Computed values

Compound, Space group, System, Theory, Remark, Result, experiment
SrLa2O4, Fd-3m, "temperature: 900, carriers: electrons, doping: 19", r²SCAN's bands with HSE06's correction to the gap (with spin-orbit coupling), -, calculated Eg (with SOC) 5.12 eV, -
Sr2PtCu, R3m, -, "the Boltzmann equation for a metal (r²SCAN, scaled by Ziman's formula, with PBEsol's spin-orbit correction)", -, "ρph(77 K) from Ziman's formula (r2SCAN, with any SOC correction) 3.10 μΩ cm", -
CoGa2Al6(10-12) surface, P-62m, treated as non-magnetic, DFT (r2SCAN), -, vacuum work function 4.23 eV, -
LaGe, Cmcm, -, DFT (PBEsol), -, V/N 26.0 Å³/atom, -
Chevrel-phase NaMo6Se8(01-12) surface, -, -, DFT (r2SCAN), -, vacuum work function 5.18 eV, -
ScGaO3, P6_3cm, -, DFT (r2SCAN), -, κ_lat along the a axis at room temperature from the phonon Boltzmann equation in r2SCAN 12.84 W/m-K; b-axis κl at room temperature obtained by solving the BTE with the r²SCAN functional 12.84 W/m-K; lattice contribution to the c-axis thermal conductivity at room temperature from Boltzmann transport theory at the r2SCAN level 13.39 W/m-K; phonon MFP at 50% of cumulative κL at room temperature from the Boltzmann transport equation with r2SCAN 58.2 nm; direction-averaged phonon thermal conductivity of the isotopically pure crystal at room temperature from the Boltzmann transport equation with r2SCAN 13.27 W/m-K; four-phonon scattering fraction for heat-carrying modes at room temperature from the Boltzmann transport equation with r2SCAN 3.0 %, -
manganese selenide(11-20) surface, P6_3mc, -, DFT (r2SCAN), -, surface energy σ 0.47 J/m^2, -
LiCdCl3, Pnma, -, r²SCAN+rVV10, -, formation energy from the elements -1.62 eV per atom, -
BiRu2O7(110) surface, I2_12_12_1, -, DFT (r2SCAN), -, surface energy σ 0.22 J/m^2, -
Ti5Se4, I4/m, -, DFT (r2SCAN), the magnetic order is undecided, magnetization M 0.00 μB/atom, -
cubic spinel cadmium indate, -, "temperature: 300, mass of: Cd, mass: 40.1", "Boltzmann equation in r²SCAN, with Cd's mass set to 40.1", -, "Tr(κph)/3 at room temperature from the phonon Boltzmann equation at the r2SCAN level, with one atomic species assigned a different mass 18.89 W/m-K; lattice thermal conductivity along the most conductive direction at room temperature (BTE, r2SCAN, atomic mass of one element changed) 18.89 W/m-K; κ_lat along the lowest-conductivity axis (T = 300 K, BTE, r²SCAN, mass of one atomic species changed) 18.89 W/m-K; lattice thermal conductivity anisotropy κ_max/κ_min at room temperature with one element's mass changed (BTE, r2SCAN) 1.00; r2SCAN BTE isotope-pure κph at room temperature, averaged over directions, with one element assigned a different mass 18.94 W/m-K; average frequency-normalised phonon broadening at room temperature from Boltzmann transport in r2SCAN with a modified mass for one element 1.38 %", -
ZnAlSbTe, R3m, "temperature: 600, carriers: electrons, doping: 19", phonons at Γ and the response to a field (r²SCAN+rVV10), -, zero-frequency dielectric constant ε(0) given to AMSET 11.1; effective polar phonon frequency in energy units 29 meV, -
CaLaFeSnO6, Pc, -, r²SCAN+U, -, "maximum longitudinal piezoelectric strain coefficient 1.6 pC/N; highest longitudinal piezoelectric stress constant 0.21 C/m2; maximum e31,f 0.36 C/m2; hydrostatic piezoelectric coefficient dh 0.5 pC/N; max. piezoelectric shear coefficient d_shear 2.6 pC/N", -
Y3RuO6, R-3, -, Boltzmann equation in r²SCAN, without scattering by spins, max/min LTC anisotropy at room temperature (DFT-r2SCAN + BTE) 1.34; smallest eigenvalue of the κL tensor at room temperature (r2SCAN-BTE) 6.23 W/m-K; direction-averaged lattice contribution to the thermal conductivity at room temperature from Boltzmann transport theory at the r2SCAN level 7.64 W/m-K, -
chalcopyrite CuBS2, -, -, "r²SCAN with independent particles and HSE06's gap, at long wavelengths", -, static birefringence Δn (IPA) 0.047; independent-particle refractive index in the long-wavelength limit 2.67, -
ordered BeTe0.6Se0.4, C2, temperature: 300, Boltzmann equation in r²SCAN+rVV10, -, "direction-averaged lattice contribution to the thermal conductivity at room temperature from Boltzmann transport theory at the r2SCAN level 38.04 W/m-K; smallest eigenvalue of the κL tensor at room temperature (r2SCAN-BTE) 35.50 W/m-K; max/min LTC anisotropy at room temperature (DFT-r2SCAN + BTE) 1.14; ⟨Γ/ω⟩ (phonon BTE, r2SCAN, 300 K) 0.25 %; off-diagonal fraction κOD/κL at room temperature (BTE, r2SCAN) 0.25 %", -
Sr3Fe2O5, Immm, -, DFT (r2SCAN), -, bulk modulus K 110 GPa, -
Ag5B3(105) surface, I4/mcm, -, DFT (r2SCAN), perhaps lowered by a distortion, surface energy σ 0.45 J/m^2, -
Y6CoBi2, Imm2, -, r²SCAN+rVV10, -, width of the spectral range with hyperbolic behavior 0.00 eV; chroma 5; L* 70; redness (a*) 5; yellowness (b*) -1; minimum plasma energy over polarizations 1.02 eV, -
Au2SnTe2S, Cmc2_1, -, r²SCAN+rVV10, -, magnetization M 0.00 μB/atom, -
ZnBeO2, I-42d, -, ensemble Monte Carlo (on r²SCAN's valleys corrected by HSE06), -, drop in electron drift velocity from its peak to its value at twice the peak field 30 %; peak drift velocity vp of electrons 2.47 10⁷ cm/s; electric field to reach 90% of the maximum electron drift velocity 540 kV/cm; electron mobility parallel to the electric field (Monte Carlo) 230 cm²/Vs; field E_peak of maximum electron drift velocity 730 kV/cm; average carrier energy for electrons under a 300 kV/cm applied field 0.098 eV, -
Ag2ZnGeTe4, I-4, "temperature: 600, bands: hse06, carriers: holes, doping: 19", strained cells' stresses (r²SCAN), -, longitudinal modulus M passed to AMSET 68 GPa, -
HfNiGe, Pnma, -, DFT (PBEsol), -, ρ 11.51 g/cm3; decomposition energy (negative if stable) -63 meV atom⁻¹; electronic density of states at the Fermi level N(EF) 0.15 per eV per atom, -
CdBeS2, I-42d, -, "HSE06, on the structure from r²SCAN", -, HSE06 electronic dielectric constant 5.19, -
barium tetratitanate, Pmmn, -, Boltzmann equation in r²SCAN, -, "off-diagonal fraction κOD/κL at room temperature (BTE, r2SCAN) 29.36 %; ratio of the largest to the smallest principal lattice thermal conductivity at room temperature calculated with r2SCAN 2.17; r2SCAN phonon thermal conductivity κph in the direction of poorest heat conduction at room temperature 1.62 W/m-K; mean phonon Γ/ω (r2SCAN, 300 K) 4.2 %; direction-averaged lattice contribution to the thermal conductivity at room temperature from Boltzmann transport theory at the r2SCAN level 2.36 W/m-K", "thermal conductivity = 0.02 W/(cm K) (ceramic, 298 K)"
Li2Ca2Ta3O10, I4/mmm, -, DFT (r2SCAN), -, calculated E_gap 0.00 eV, -
Magnéli phase V6O11, -, -, r²SCAN+U, -, calculated minimum direct energy gap 0.47 eV, -
Ag2HgSnTeSe3, P1, -, r²SCANh, -, magnetization M 0.00 μB/atom, -
Cd3BeTe4, P-43m, -, HSEsol, -, calculated E_gap 2.07 eV, -
MoTe4Br, P-1, -, r²SCAN+rVV10, -, bulk modulus K 24 GPa, -
Ta5W4(211) surface, I4/mmm, -, DFT (r2SCAN), -, vacuum work function 4.32 eV, -
copper(III) oxide, R-3c, -, r²SCAN+U, -, largest site-resolved magnetic moment 0.88 μB; volume magnetization μ0M 0.00 T; energy of the lowest non-ferromagnetic order relative to the ferromagnetic state -99 meV per magnetic atom, -